Calculated properties

At the PBEsol level, Zr3Rh in Pm-3n (on the lattice of Nb3Rh) shows a ν_VRH of 0.417, a polycrystalline longitudinal sound velocity of 5.543 km s⁻¹, a polycrystalline shear wave velocity of 2.096 km s⁻¹ and a Debye characteristic temperature from elastic data of 277.4 K. In the lab, unstrained Zr3Rh (amorphous) shows a Debye temperature of 191 K (calorimetric, low-temperature specific heat). According to WC, Ca1 S3 Si1 in No. 221 has a ν_VRH of 0.276, a polycrystalline longitudinal sound velocity of 6.819 km s⁻¹, a polycrystalline shear wave velocity of 3.796 km s⁻¹ and a Debye characteristic temperature from elastic data of 470.8 K.